Calculated properties

Crystal  Symmetry  Functional  Result  experiment
CsPb2SnO6  C2/m  r2SCAN  average volume per atom 21.3 Å^3/atom  -
ZnPS<sub>3</sub>  C2/m  r2SCAN+D4  calculated density 3.22 g/cm³; signed distance to the hull of all other phases (positive above) 0 meV atom⁻¹  density 3.207 g/cm³ (monoclinic, calculated from lattice parameters, X-ray)
RbNaFeO(PO<sub>4</sub>)  P2<sub>1</sub>/m  r2SCAN  calculated density 3.10 g/cm³; signed distance to the hull of all other phases (positive above) 10 meV atom⁻¹; cohesive energy 4.88 eV per atom  -
AgC<sub>4</sub>N<sub>3</sub>  Ima2  r2SCAN+rVV10  calculated density 2.77 g/cm³; signed distance to the hull of all other phases (positive above) 525 meV atom⁻¹; cohesive energy 5.54 eV per atom  -